Computed values

With r2SCAN, we obtain for heavily oxygen-doped AlN (P63mc, 6.25% of the nitrogen replaced, 3.0×10²¹ dopant atoms/cm³) (periodic charge-neutral doping, pristine r2SCAN lattice constants, SOC not included) (remark: the same calculation in HSE06 missed its lab check) a theoretical ΔE$_{g}$ (undoped host, same electron density, jellium background) of -0.036 eV.